Computed values

Formula & Case & Theory & Remark & Most negative segregation energy among the sites, from the most stable site in bulk Al (negative = attractive) [eV] \\
\hline
Ti solute at the Σ13(510)[001] symmetric tilt grain boundary of fcc Al & with 0.82 solute atoms per square nanometre & GGA-PBEsol & the same calculation in r2SCAN missed its lab check & -0.13 \\